Computed values

compound, symmetry, case, method, result, measured
SrAlTaO5 (strontium aluminum tantalum oxide), C2/c, -, HSE06, E_f -3.0 eV atom⁻¹, -
spinel Y2CdSe4, Fd-3m, -, r2SCAN+rVV10, decomposition energy for Se(s) loss 1.43 eV per Se atom; weight loss as selenium in the first decomposition step 13.0 %, -
monosilane, I-42m, -, r2SCAN+D3, net magnetic moment μ 0.0 μB/atom, -
Fe-Zn compound FeZn3, Pm-3m, "u: 6.4, j: 0.41, double counting: fixed, kelvin: 600", "PBEsol+DMFT at 600 K with U = 6.4 eV, J = 0.41 eV and a fixed double counting", "magnetic-ion character at the poorer band edge in DMFT, set to 0 if gapless or if a wide band determines the gap 0.0 %", -
La2CdBi4, P-4m2, no spin, r²SCAN, E_f -0.8 eV atom⁻¹, -
cubic potassium hexachlororhenate(IV), -, -, r²SCAN, site magnetic moment (max.) 1.83 μ_B; J_s 0.00 T; ferromagnetic stabilization energy relative to the lowest competing magnetic order -14 meV per magnetic atom, "ordered moment = 2.6 μB (for Re, 4.2 K)"
half-Heusler GdAuPb, -, -, PBE, E_f -0.7 eV atom⁻¹, -
LaZnGe (lanthanum zinc germanide), P63/mmc, -, r²SCAN, V/N 23 Å3/atom, -
orthorhombic Sr2Si, Pnma, element: H, r²SCAN, mean hydrogen binding energy in the H-filled host 0.19 eV, -
ErAl3C3, Pnma, -, r²SCAN, shear modulus 148.6 GPa; modulus of elasticity 346 GPa, -
Sc2Ta6Be2C9 (scandium tantalum beryllium carbide), R-3m, -, r²SCAN, E_f -0.7 eV atom⁻¹, -
lithium orthogermanate, P-421c, -, r²SCAN, computed energy gap 4.8 eV, -
vanadium ferrite, Pmma, -, r²SCAN, E_f -1.9 eV atom⁻¹, -
TaPdIn, F-43m, -, r²SCAN, V/N 20 Å3/atom, -
KNaAg2(CO3)2, Cm, -, PBEsol, volumetric mass density 4.02 g/cm³, -
CsPdF3 (cesium palladium fluoride), R-3m, transition: Curie, "r2SCAN linear response, Monte Carlo", Curie temperature from linear response 402 K, -
BaPdSb (barium palladium antimonide), Pnma, treated as non-magnetic, r²SCAN, volumetric mass density 7.45 g/cm³; atomisation energy per atom 3.83 eV atom⁻¹; DOS at the Fermi level 0.787 per eV per atom, -
Ba2CaReO6, I4/m, -, PBE, volumetric mass density 6.61 g/cm³; decomposition energy (negative if stable) -59 meV/atom; atomisation energy per atom 5.76 eV atom⁻¹; DOS at the Fermi level 0.44 per eV per atom, -
La3O4 (lanthanum oxide), P-3m1, -, HSE06, E_g^HSE06 0.95 eV, -
RbSiF5, P4/mmm, -, r2SCAN+rVV10, V/N 15 Å3/atom, -
La2NiCoO6 (lanthanum nickel cobalt oxide), R-3, -, r2SCAN+U, energy of antiparallel relative to parallel spins with identical cell and atomic positions 57.1 meV per magnetic atom; change in E_AFM − E_FM per 1% volume expansion -0.16 meV per magnetic atom; volume expansion with ferromagnetically aligned spins relative to antiferromagnetically aligned spins -0.03 %; local moment size ratio m_FM/m_AFM 1.06, -
SrCu2GeSe4, Ama2, compare: mixture, LDA against the same mixture, LDA decomposition energy (compound minus competing-phase mixture) 10 meV/atom, -
Li2SrMgP2, P2/m, -, r²SCAN, E_f -1.0 eV atom⁻¹, -
FeB3O6, P-1, -, r2SCAN+U, computed energy gap 2.7 eV, -